Simulation summary

Co5Ir (#123) | r2SCAN+rVV10 | density of states within about 0.2 eV of the Fermi level 0.852 states/eV per atom | spin polarisation near the Fermi level -56.10 % | largest spin moment on one atom 1.982 μB
HfZr5GaSb2 (Amm2), -3% biaxial strain in the (001) plane, other dimensions held | LDA | density of states within about 0.2 eV of the Fermi level 0.327 states/eV per atom
Nb2Mo5 (I4/mmm), +1.6% uniaxial strain along [110] | HSE06 | density of states within about 0.2 eV of the Fermi level 0.398 states/eV per atom
Zr3Mo2C2N3 (#160), pressure: 5 GPa | HSE06 | density of states within about 0.2 eV of the Fermi level 0.331 states/eV per atom
Mo2Co3Ag2 (R3m) | r2SCAN | density of states within about 0.2 eV of the Fermi level 0.664 states/eV per atom | spin polarisation near the Fermi level -12.67 % | largest spin moment on one atom 2.054 μB
CaIrSiSn (#36), pressure: 2 GPa | optB88-vdW | density of states within about 0.2 eV of the Fermi level 0.304 states/eV per atom
A15 V3Al, under biaxial strain of +0.5% in the (001) plane | PBEsol | density of states within about 0.2 eV of the Fermi level 1.734 states/eV per atom | mean in-plane stress, positive in tension -1.544 GPa
Sc2NiGaO6 (R3) | optB88-vdW | density of states within about 0.2 eV of the Fermi level 0.331 states/eV per atom | spin polarisation near the Fermi level 100 % | largest spin moment on one atom 0.750 μB
Ba2ZnAl (#44), under biaxial strain of -0.75% in the (100) plane | optB88-vdW (remark: doubtful: the k-mesh, or the interpolation on it, may be too coarse) | density of states within about 0.2 eV of the Fermi level 0.758 states/eV per atom | mean Fermi velocity 3.638 10⁵ m/s | energy relative to the unstrained cell 0.971 meV/atom
Y3CoO (P4/mbm) | r2SCAN | density of states within about 0.2 eV of the Fermi level 0.696 states/eV per atom
Sc2FeCo3 (#166) | r2SCAN | density of states within about 0.2 eV of the Fermi level 0.676 states/eV per atom | spin polarisation near the Fermi level -50.39 % | shear modulus (Hill average) 42.14 GPa | Young's modulus (Hill average) 114.8 GPa | elastic constant C11 213.2 GPa | elastic constant C12 109.2 GPa
Zr2GeP3 (#115), same cell size and shape as Zr2GeAs3 | LDA | density of states within about 0.2 eV of the Fermi level 0.355 states/eV per atom
Sc3Se2S2 (#12) | vdW-DF | density of states within about 0.2 eV of the Fermi level 0.476 states/eV per atom
Ca5Au4Ga (#123), same cell size and shape as Ca5Au4Mg | PBEsol (remark: doubtful) | density of states within about 0.2 eV of the Fermi level 0.708 states/eV per atom
Mn6GaGe (P-6m2) | PBEsol | density of states within about 0.2 eV of the Fermi level 1.453 states/eV per atom | spin polarisation near the Fermi level 58.71 % | shear modulus (Hill average) 40.57 GPa | Young's modulus (Hill average) 114.3 GPa | elastic constant C11 264.1 GPa | elastic constant C12 227.8 GPa
AuAg8 (#139) | rMS-RPBEl | density of states within about 0.2 eV of the Fermi level 0.271 states/eV per atom
BaIrGa2 (Cmcm) | WC (remark: doubtful) | density of states within about 0.2 eV of the Fermi level 0.515 states/eV per atom
Nb2Co2In (#127), -1.5% strain applied along the [100] axis | GAM | density of states within about 0.2 eV of the Fermi level 0.768 states/eV per atom | energy relative to the unstrained cell 2.416 meV/atom | uniaxial stress, positive in tension -3.118 GPa
Au2CuSbS4 (#121) | rMS-RPBEl | density of states within about 0.2 eV of the Fermi level 0.297 states/eV per atom
Sc2AlCo3 (#166), same cell size and shape as Sc2FeCo3 | PBEsol | density of states within about 0.2 eV of the Fermi level 1.272 states/eV per atom | shear modulus (Hill average) 64.09 GPa | Young's modulus (Hill average) 171.9 GPa | elastic constant C11 300.3 GPa | elastic constant C12 126.2 GPa | elastic constant C13 129.7 GPa
TaAl3 (#225) | PBEsol | density of states within about 0.2 eV of the Fermi level 0.929 states/eV per atom | mean Fermi velocity 3.740 10⁵ m/s
CaRhCl6 (#148) | r2SCAN | density of states within about 0.2 eV of the Fermi level 0.808 states/eV per atom
Ba3Ga4Si2 (#12) | PBEsol | density of states within about 0.2 eV of the Fermi level 0.486 states/eV per atom
V3Te2Se4 (Cm), -2% uniaxial strain along [010] | rev-vdW-DF2 | density of states within about 0.2 eV of the Fermi level 0.549 states/eV per atom | energy relative to the unstrained cell 2.338 meV/atom | uniaxial stress, positive in tension -1.863 GPa